| Compound | Space group | Case | Theory | Remark | Formation energy [eV] |
|---|---|---|---|---|---|
| tetragonal ordered In<sub>0.75</sub>Ga<sub>0.25</sub>P<sub>0.5</sub>As<sub>0.5</sub> | P-4m2 | Va<sub>P</sub> (q = 0) defect (next to 2 Ga and 2 In), 32-atom supercell, elemental reference states | r2SCAN-L | doubtful: it includes the strain energy of another functional's geometry | 2.55 |
| trigonal MgCd<sub>3</sub>Zn<sub>2</sub>Se<sub>6</sub> | P3m1 | Zn<sub>Cd</sub> (q = 0) defect (site 1 of 3), 48-atom supercell, elemental reference states | optB88-vdW | doubtful: it includes the strain energy of another functional's geometry | -0.34 |
| rhombohedral Y<sub>8</sub>NSe<sub>3</sub>S<sub>3</sub> | R-3m | N<sub>i</sub> (q = 0) defect, 30-atom supercell, elemental reference states | DFT-PBEsol | - | -1.35 |
| hexagonal Ta<sub>2</sub>RuAl<sub>3</sub> | P6<sub>3</sub>/mmc | Ta<sub>Ru</sub> (q = 0) defect, 36-atom supercell, elemental reference states | r2SCAN+D3(BJ)-ATM | - | 2.12 |